DFT results

Mn<sub>3</sub>Pt<sub>4</sub>Au [#47] by r2SCAN => μ_Au 0.08 Bohr magnetons
FrCeSe<sub>2</sub> [#166] by r2SCAN+rVV10 => average Bader volume of Fr 42.6 Å3, average Bader volume of Ce 21.8 Å3, average Bader volume of Se 39.4 Å3
Zn2PaPuO8 [Cmmm] by r2SCAN => theoretical min. direct gap 1.27 eV, theoretical band gap including spin-orbit coupling 1.02 eV
C<sub>4</sub>H<sub>14</sub>Br<sub>2</sub>N<sub>2</sub>O [#15] by r2SCAN+rVV10 => EFG V<sub>zz</sub> (O) -14.5 ×10²¹ V/m², asymmetry parameter η of the O EFG tensor 0.80, modulus of the oxygen nuclear quadrupole coupling e²Qq/h 9.00 MHz, max. NQR freq. (O) 2.46 MHz, EFG V<sub>zz</sub> (N) -2.16 ×10²¹ V/m², asymmetry parameter η of the N EFG tensor 0.88
Zr2GaAl3 [R-3m] by r2SCAN => bulk elastic modulus 122 GPa
TiTa<sub>5</sub>Nb<sub>4</sub> [#123] by r2SCAN => total DOS at the Fermi energy calculated with SOC 1.28 per eV per atom, cohesive energy with SOC 6.74 eV/atom
KHAs<sub>2</sub>O<sub>6</sub> [#14] by r2SCAN => per-atom electron population of the occupied K(3p) states 6.0, centre of gravity of the occupied K 3p states with respect to the top of the valence band -10.55 eV, per-atom electron population of the occupied H(1s) states 0.3, centre of gravity of the occupied H 1s states with respect to the top of the valence band -6.12 eV, per-atom electron population of the occupied As(4s) states 0.6, centre of gravity of the occupied As 4s states with respect to the top of the valence band -9.26 eV
NaAg2PS4 [I-42m] by r2SCAN => shortest P–S bond length 2.06 Å, shortest Ag–S bond length 2.54 Å, shortest Na–S bond length 2.87 Å